Computed values

Q: What does SCAN give for a nanosheet of Ti2GeO2?
A: The IP is 5.4 eV.